Simulation summary

WMo2Se4Te2 (Cm) | N12-SX | calculated lowest direct bandgap: 1.814 eV
MgSnBi₂ (110) surface (I4̄2d), 14.2 Å thick film | HSEsol | calculated lowest direct bandgap: 0.653 eV
NbNi2 (Cmcm), (001) surface, 11.0 Å film | MACE-MPA-0 (machine-learned potential) | surface energy per unit area: 1.98 J/m²
Sc₃Pt₂Al (Immm) | r2SCAN meta-GGA | cell length a: 3.602 Å | cell parameter along the b axis: 4.356 Å | cell parameter along the c axis: 14.47 Å | calculated density: 8.075 g/cm^3 | ⟨dNN⟩: 2.708 Å | shortest interatomic contact: 2.671 Å
LaPd₇As₂ (I4/mmm) | MACE-MPA-0 (machine-learned potential) (remark: without LO-TO splitting) | highest Γ-point phonon frequency: 184 cm⁻¹
tetragonal double perovskite Sr₂ZnWO₆ (100) surface, 11.1 Å thick film | r2SCAN meta-GGA | IP: 5.81 eV
ZrV₂N₄ (Cmcm) | r²SCAN+D3(BJ) | ΔEf: -1.35 eV atom⁻¹
Fe₄PdPtB₄ (P4/m) | r2SCAN meta-GGA | ΔEf: -0.10 eV atom⁻¹
FeAl₆ (Cmcm), Ni incorporated on the Fe sublattice (Ni_Fe), 1 in every 4 substituted | PET-OMat-S (machine-learned potential) | substitutional energy: 0.18 eV
Ru₆Cu₂IrCo₆ (Cm) | DFT (PBEsol) (remark: not the ground state) | calculated bandgap energy: 0.00 eV
BaLa2SnO6 (P21/c), (001) surface, 17.4 Å film | HISS | calculated bandgap energy: 4.35 eV
Mg₄Ge₂SnSiN₈ (C2) | MACE-MPA-0 (machine-learned potential) | polycrystalline transverse sound velocity: 4.042 km/s | elastic-constant Debye temperature TD: 579.7 K
Cd5S2Se3 (Cm) | HSE06 hybrid DFT | cell length a: 7.395 Å | cell parameter along the b axis: 4.269 Å | cell parameter along the c axis: 17.63 Å
NbMo₁₁Al₄ (Amm2), neutral Mo vacancy (V_Mo) (site 5 of 6), simulation box of 32 atoms | DFT (PBEsol) | density of states N(E) averaged over approximately EF ± 0.4 eV: 0.577 states/eV per atom
InAl₄As₂Sb₃ (Cm) | DFT (PBEsol) | calculated bandgap energy: 0.00 eV
VPd₆Sb (P4/mmm), neutral Pd vacancy (Vac_Pd) (next to 8 Pd and 4 Sb), simulation box of 32 atoms | DFT (PBEsol) | density of states N(E) averaged over approximately EF ± 0.4 eV: 0.834 states/eV per atom | degree of spin polarisation around EF: 40.34 % | total spin moment ms of the cell: 5.479 μB | highest spin moment of any atom: 1.265 μB
Y₂Co₃Ge (R3̄m), neutral C in an interstitial position (Cᵢ), simulation box of 24 atoms | DFT-LDA | degree of spin polarisation around EF: -1.32 % | total spin moment ms of the cell: 0.256 μB | highest spin moment of any atom: 0.106 μB
TaOCl₂Br (C2/m), neutral Ta vacancy (V_Ta), 30-atom cell, chemical potentials of the pure elements | vdW-DF2 (remark: doubtful: it includes the strain energy of another functional's geometry) | ΔEf: 11.10 eV
Co₂AlSi₂ (P3̄m1), Au incorporated on the Al sublattice (Au_Al), 1 in every 6 substituted | r2SCAN meta-GGA | density of states N(E) averaged over approximately EF ± 0.4 eV: 0.369 states/eV per atom
MgTi₂C (R3m) | DFT (PBEsol) | calculated bandgap energy: 0.00 eV
Nb₂AuC (112̄0) surface (R3m), 9.4 Å thick film | DFT (PBEsol) | workfunction: 3.53 eV
V₇Si (I4/mmm) | MACE-MPA-0 (machine-learned potential) | bulk modulus K: 185 GPa
Ca2SnO4 (Pbam, #55), Re dopant on a Sn site, 1 in 4 | DFT (PBEsol) | total spin moment ms of the cell: 2.938 μB | highest spin moment of any atom: 1.595 μB
LaAuS₂ (Pc) | DD-r²SCANH | calculated largest Eg near the Fermi energy: 3.019 eV | calculated energy of the lowest unoccupied state relative to the highest occupied state: 3.019 eV